DFT results

Task: estimate the r2SCAN-D4//PBE0-D3(BJ) result for the gas-phase reaction AlH2(Me-amd) → AlH2(CH3) + CH3NCNCH3 (Me-amd: N,N'-dimethylacetamidinate) (remark: the same calculation in ωB97M-V missed its lab check on main-group barriers; the saddle lies below the separated products; a bond opens before this saddle, over an unknown barrier).
Answer: enthalpy of activation at 298 K for a single step 232.0 kJ/mol

Q: What does PBE0-D3(BJ)//ωB97X-D3(BJ) give for the gas-phase silylation reaction SiH2Cl2 + SiH4 → SiH3SiH2Cl + HCl (remark: not checked against measurements)?
A: The enthalpic barrier at 298 K from infinitely separated reactants along the singlet reaction path is 205.1 kJ/mol.

Task: estimate the ωB97M(2)//PBE0-D3(BJ) result for the gas-phase reaction InMe2(dmp) + NH3 → InMe2(NH2) + NMe2Pr (dmp: 3-dimethylaminopropyl) (remark: not checked against measurements; the barrier from the reactants' complex may be much higher).
Answer: single-step enthalpy barrier at 298 K from separated reactants 115.6 kJ/mol

Q: What does CCSD(T)//ωB97X-D3(BJ) give for the gas-phase protolysis TiCl4 + CH3OH → Ti(CH3O)Cl3 + HCl (remark: the same calculation in ωB97M-V missed its lab check on activation energies; its basis overbinds saddles with such heavy atoms, so the barrier is probably too low)?
A: The enthalpic barrier at 298 K from infinitely separated reactants along the singlet reaction path is 21.0 kJ/mol.

Q: What does ωB97M-V//PBE0-D3(BJ) give for the gas-phase reaction Al(CH3CH(CH3)O)(N(CH3)2)2 → AlH(CH3CH(CH3)O)(N(CH3)2) + CH3NCH2 (remark: this method missed its lab check on main-group barriers)?
A: The enthalpy of activation at 298 K for a single step is 178.7 kJ/mol.

Task: estimate the r2SCAN-D4//ωB97X-D3(BJ) result for the gas-phase addition reaction of WO2Cl2 with NH3 giving WO(NH2)(OH)Cl2 (remark: not checked against measurements).
Answer: enthalpic barrier at 298 K from infinitely separated reactants along the singlet reaction path 57.5 kJ/mol

Task: estimate the PW6B95-D3(BJ)//ωB97X-D3(BJ) result for the gas-phase protolysis Rh(acac)(cod) + HCOOH → Rh(HCOO)(cod) + Hacac (Hacac: acetylacetone (enol), acac: acetylacetonate, cod: 1,5-cyclooctadiene) (remark: the same calculation in ωB97M-V missed its lab check on activation energies; the saddle lies below the separated products).
Answer: enthalpic barrier at 298 K from infinitely separated reactants along the singlet reaction path -10.1 kJ/mol

Q: What does PBE0-D3(BJ)//ωB97X-D3(BJ) (ωB97X-V for some structures) give for the gas-phase oxidative addition NiCl2 + NH3 → NiH(NH2)Cl2 (remark: the same calculation in ωB97M-V missed its lab check on activation energies)?
A: The enthalpic barrier at 298 K from infinitely separated reactants along the singlet reaction path is 204.4 kJ/mol.